Calculated properties

When CdZn2HgSeTe3 (Cm) ((001) plane strained biaxially by +1%) is calculated with GGA-PBEsol, the lowest q = 0 optical phonon frequency ν_opt (minus sign if imaginary) is 25.71 cm-1.
We ran HISS+SOC on CsCuC2 (P4/mmm) and found that its lowest q = 0 optical phonon frequency ν_opt (minus sign if imaginary) is 32.22 cm-1.
When Ga2PSb (Cm) is calculated with r²SCAN, the lowest q = 0 optical phonon frequency ν_opt (minus sign if imaginary) is 52.15 cm-1.
When Na2Al2P2S (C2/m) is calculated with GGA-PBEsol, the lowest q = 0 optical phonon frequency ν_opt (minus sign if imaginary) is 70.58 cm-1, the relative permittivity εr (electronic contribution, averaged over directions) is 6.260, the average lattice thermal conductivity at 300 K is 1.694 W/(m K), the lattice thermal conductivity (κxx + κyy + κzz)/3 at 300 K with one isotope per element is 1.695 W/(m K) and the static refractive index n(0) averaged over directions is 2.502.
When Ti2VAu (P42/mmc) is calculated with HISS, the lowest q = 0 optical phonon frequency ν_opt (minus sign if imaginary) is -191.9 cm-1.
We ran GGA-PBEsol on Rh7Ga (Fm-3m) (+1.6% [001] uniaxial strain) and found that its lowest q = 0 optical phonon frequency ν_opt (minus sign if imaginary) is 111.5 cm-1.
When CoCu2In2 (P3m1) (under 4 GPa pressure) is calculated with PET-OMat-S (machine-learned potential), the lowest q = 0 optical phonon frequency ν_opt (minus sign if imaginary) is 107.8 cm-1.
When In5Al2As4P3 (R3m) (sheared by +4.5% between the [1-100] and [0001] axes) is calculated with GGA-PBEsol, the lowest q = 0 optical phonon frequency ν_opt (minus sign if imaginary) is 26.63 cm-1.